* amorphous oxide with a metal composition of In:Ga:Zn = 2:3:1, In atom (bonded to 5 O; to 6 O without the defect; 2.78 Å from the defect) at an O vacancy holding one H (charge -1; as H on metal; the missing O was bonded to 1 In, 2 Ga and 1 Zn; nearest metals Ga at 1.6 Å, Ga at 1.8 Å, Zn at 2.5 Å, In at 2.8 Å and Ga at 3.3 Å): HSE06 on r²SCAN geometries (remark: such values missed their lab check, which had only other elements; a learned potential made the glass; metals trap two of the electrons, and in HSE06 such forms are almost never as stable as charge +1; the sign means little, as η is near 1) C_Q (e²qQ/h) of ¹¹⁵In 298 MHz
* HCN on Al/Cu-terminated θ-CuAl2(101): detailed balance with unit sticking on RPBE//rev-vdW-DF2 (remark: the same calculation in rev-vdW-DF2 missed its lab check on binding energies) log10(k_des/s⁻¹) at 200 °C 10.8, log10(k_des/s⁻¹) at 300 °C 11.9, log10(k_des/s⁻¹) at 400 °C 12.7
* excess argon atom in a-TiSi, saddle point that sets the percolation threshold energy in one cell, nearby Ti at 2.28, 2.30 and 2.79 Å, not ZPE-corrected: RPBE on rescaled r²SCAN geometries (remark: not checked against measurements; for H in metallic glasses such barriers are mostly above the measured ones; a learned potential made the glass) permeation activation energy per atom relative to Ar gas 7.35 eV
* β-gallium(III) oxide, Re dopant on a Ga site, 6-fold O-coordinated Ga site, mean distance 2.00 Å, total magnetic moment 0 μB for q = +4 and 1 μB for q = +3, metastable configuration for q = +4: HISS (remark: such values missed their lab check) structural relaxation energy of the q = +4 state from the atomic positions of the q = +3 state 1.18 eV, HR factor, q = +4, starting at the q = +3 geometry 36, effective phonon energy ħΩ in charge state +4, along the +4/+3 configuration coordinate 28 meV, structural relaxation energy of the q = +3 state from the atomic positions of the q = +4 state 1.31 eV, HR factor, q = +3, starting at the q = +4 geometry 37, effective phonon energy ħΩ in charge state +3, along the +4/+3 configuration coordinate 31 meV
* non-crystalline Ga-Zn oxide of metal composition Ga:Zn = 1:1, O atom (neighbours Ga at 1.87 Å (which has 5 O), Zn at 1.93 Å (4 O), Zn at 2.00 Å (3 O); 3.2 Å from the defect) at an O vacancy (charge 0; the missing O was bonded to 1 Ga and 3 Zn; nearest metals Zn at 1.6 Å, Zn at 1.6 Å, Zn at 1.9 Å, Ga at 2.2 Å and Ga at 3.2 Å), broadened by 1 eV, energy scale aligned to the experimental peak of ZnO: LAK with a full core hole on r²SCAN geometries (remark: such values missed their lab check; a learned potential made the glass) O K-edge onset energy (σ = 0.25 Mb) 531.81 eV, centroid energy of the O K-edge absorption spectrum between 528 and 548 eV 538.62 eV, photon energy of the 1st of 3 absorption maxima at the oxygen K edge 533.1 eV, energy position of oxygen K-edge XANES peak 2 of 3 534.7 eV, E_peak (O K-edge absorption, peak 3 of 3) 546.8 eV
* α-cristobalite SiO2(101) with a single-silanol density of 4.9 nm⁻², band of the O-H stretch of weakly hydrogen-bonded OH bonded to Si (the highest in wavenumber of 3 such; 2 modes per cell) at the reacting site after the step Hf-O-H* + ZrCl4 → Hf-O-ZrCl3* + HCl (earlier: HfCl4 binds at O-H and loses Cl as HCl, then H2O replaces the grafted group's Cl with OH, releasing HCl (three times)), 1.6 nm² supercell: PBEsol (remark: the product may have lower forms) ⟨d⟩ of the stretching bonds 0.978 Å
* bare Ni(111), ordered monolayer of the phosphonic acid C6H7O3P (R-PO(OH)2 → RPO3H* + ½ H2, R = phenyl), 3.21 molecules per nm², 1 per cell: rev-vdW-DF2 (remark: this kind of calculation missed its lab check; such changes were mostly too negative) overlayer-induced change in work function ΔW -1.62 eV
* amorphous oxide with a metal composition of In:Ga:Zn = 1:1:4, Zn atom (bonded to 4 O; 3.28 Å from the defect) at an O vacancy holding one H (charge +1; as H on metal; the missing O was bonded to 1 Ga and 2 Zn; nearest metals Ga at 1.8 Å, Zn at 2.1 Å, Zn at 2.8 Å, Zn at 3.2 Å and Zn at 3.3 Å): HSE06 on r²SCAN geometries (remark: such values missed their lab check; a learned potential made the glass) ⁶⁷Zn quadrupole coupling C_Q (eQV_zz/h) -16.9 MHz
* the reaction Zn(C2H5)2* → Zn(C2H5)* + C2H5* on Ru(0001) precovered with 15.7 Zn per nm², 1.02 nm² cell: RPBE//rev-vdW-DF2 (remark: the reactant is unbound in this method, so this means little) activation energy from the adsorbed reactant 0.28 eV
* MgZnO2, Pmc2₁ phase, with 6.25% of Mg replaced by Si (1.3 × 10^21 cm^-3), neutral dopants arranged periodically in an ordered alloy, fixed undoped r2SCAN cell, without spin-orbit interaction: HSE06 on r²SCAN geometries (remark: this method missed its lab check) Moss–Burstein shift from rigid-band filling of the pure host to the same electron concentration 1.617 eV, m*_opt (undoped host, rigid bands, same electron concentration) 0.575 mₑ, unscreened ħω_p (undoped host, rigid bands, same electron concentration) 2.52 eV
* trinickel silicide (Pm-3m), Au dopant on a Si site, chemical-potential range limited by precipitation of the pure elements or by vacancies forming spontaneously, without other compounds as competing phases: optB86b-vdW on r²SCAN geometries (remark: not checked against measurements) defect formation energy of dissolved Au, Ni-rich chemical potentials, bulk Au reference 1.13 eV, defect formation energy of dissolved Au, Si-rich chemical potentials, bulk Au reference 2.94 eV
* near-interfacial V_O defect containing 2 added H atoms, a-SiO2 on a-InGaZnO4, 6.3 Å from interface 2 on the amorphous InGaZnO4 side: HSE06 (remark: one site in one model; an unsure charge correction; a lower structure may be missing; the passivant doesn't stay bonded at the defect; includes a wider rearrangement of the stack; its depth differs with its charge; not checked against measurements) passivation reaction energy referenced to H2 molecules, with the Fermi level at mid-gap of amorphous InGaZnO4 (negative = exothermic) -3.65 eV
* non-crystalline In-Ga oxide of metal composition In:Ga = 1:1, O atom (neighbours Ga at 2.00 Å (which has 6 O), Ga at 2.01 Å (5 O), In at 2.09 Å (4 O), In at 2.36 Å (6 O)), quenched, defect-free, sample ID 6, 1 eV broadening applied, energy calibrant: measured ZnO peak: r²SCAN with a full core hole (remark: such values missed their lab check; a learned potential made the glass) O K-edge onset energy (σ = 0.25 Mb) 531.80 eV, centroid energy of the O K-edge absorption spectrum between 528 and 548 eV 538.34 eV, photon energy of the 1st of 2 absorption maxima at the oxygen K edge 534.4 eV, energy position of oxygen K-edge XANES peak 2 of 2 538.2 eV
* gas-phase formation of MoH2(O)2 and SiH3Br from MoH(O)2Br and SiH4 via ligand exchange: ωB97X-D3(BJ) molar activation entropy from infinitely separated reactants along the singlet reaction path at 1 bar and 298 K -145.5 J/(mol K), ΔZPVE from the separated reactants to the singlet TS 7.6 kJ mol⁻¹
* clean (110) surface of copper, surface Cu atom (bonded to 7 Cu, and to O of the adsorbate; 0.1 Å above the adsorbate-free surface's top heavy atom; one of 2 alike) beside the adsorbed product of the step H2O → OH* + H* (H2O dissociates at a bond to H), θ = 0.93 nm⁻²: r²SCAN ΔSCF on r²SCAN+rVV10 geometries (remark: the product may have lower forms) EB(Cu 2p3/2) (EF = 0, calibrated to one experimental line) 932.18 eV, Cu 2p3/2 CLS relative to the substrate component -0.62 eV, Cu 2p3/2 CLS in the initial-state approximation, relative to the substrate peak -0.60 eV, relaxation contribution to the Cu 2p3/2 chemical shift with respect to the substrate peak -0.02 eV
* the reaction SiH2I2* → SiH2I* + I* on Si-terminated Mo3Si(110) precovered with 3.7 N(CH3)2 per nm², 1.35 nm² cell: harmonic transition-state theory on RPBE//rev-vdW-DF2 (remark: the layer rearranges into a higher form than its reference, and a lower one may exist; the search may have missed a lower arrangement of the layer) log10 kb (s⁻¹ per site, unit coverages) at 300 °C 4.6